Simulation summary

vdW-DF2 run on As2 Ga2 In1 P1 in Cm, neutral P antisite on the As site (next to 3 Ga and 1 In), vs. pure elements, 36 atoms/cell (remark: doubtful: it includes the strain energy of another functional's geometry) finished: formation energy E_f = -0.38 eV
r2SCAN+D3(BJ)-ATM run on Hf3 S9 Se1 Zr2 in P3m1, neutral Se interstitial, vs. pure elements, 45 atoms/cell (remark: doubtful: it includes the strain energy of another functional's geometry) finished: formation energy E_f = 1.71 eV
BEEF-vdW run on LaRh3Ga2 in P6/mmm, neutral C interstitial, 36-atom cell finished: N(E) within ~0.4 eV of EF = 0.465 states/eV per atom
DFT-PBEsol run on Y5InSe4 in I4/m, (110) surface, 12.9 Å film finished: work function Φ = 2.68 eV
PBEsol+DMFT run on F6 H1 Pd1 in C2/m, neutral F vacancy (2-fold site), 32-atom simulation cell finished: largest persistent d-electron local moment in the paramagnet = 0.679 Bohr magnetons, largest unscreened (instantaneous) d-shell local moment = 1.353 Bohr magnetons
DFT-HSE06 run on PdAu2 in R-3m, (11-20) surface, 7.1 Å film (remark: doubtful) finished: N(E) within ~0.2 eV of EF = 0.385 states/eV per atom
DFT-HSE06 run on Ag1 Co2 F8 Ni1 in Cmmm (remark: not the ground state) finished: max. atomic spin moment ms = 2.842 Bohr magnetons
mBEEF run on Al1 B1 Ga2 P4 in P3m1, neutral P antisite on the Al site, 32-atom simulation cell finished: calculated occupied-unoccupied gap = 0.000 eV